Compound & System & Functional & Remark & Result \\
\hline
clean GaN(10-10) & reaction Ge (adatom) + Ga (top layer) → Ge (top layer) + Ga (adatom) (an adatom's exchange into the top layer), 1.32 nm² cell & rev-vdW-DF2//r2SCAN+rVV10 & not checked against measurements & energy of reaction -0.63 eV \\
Ga$_{2}$O$_{3}$ (amorphous) & O atom (bonded to 3 Ga; 3.93 Å from the defect) at interstitial H (charge +1; as a hydroxyl; nearest metals Ga at 2.3 Å, Ga at 2.4 Å, Ga at 2.4 Å, Ga at 2.8 Å and Ga at 3.0 Å) & r2SCAN meta-GGA & not checked against measurements; a learned potential made the glass; without the cell's charged background, about 0.2 eV higher per unit of positive charge; with the core hole its sign may differ & initial-state oxygen 1s core-electron binding energy minus its mean value in the film without defects 0.80 eV; O 1s binding energy shift in the initial-state approximation, relative to the same atom without the defect 0.36 eV \\
uncovered (110) face of molybdenum & C atom (bonded to O and Ru, and to 3 Mo of the surface) of intact adsorbed RuCpEt(CO)2, surface coverage 0.89 nm⁻² & PBEsol ΔSCF on r2SCAN+rVV10 geometries & not checked against measurements & core-level C 1s binding-energy shift (relative to C bonded to O and Ru in gaseous RuCpEt(CO)2, after adding the adsorbate-free surface's work function) -3.00 eV \\
gaseous Nb(O)H⁻ & quartet, anion of: hydridooxoniobium & ωB97X-D3(BJ) & a ground state's spin is unsure & mode 1 harmonic frequency (3 modes sorted low to high) 449 cm^-1; mode 2 harmonic frequency (3 modes sorted low to high) 951 cm^-1; mode 3 harmonic frequency (3 modes sorted low to high) 1418 cm^-1 \\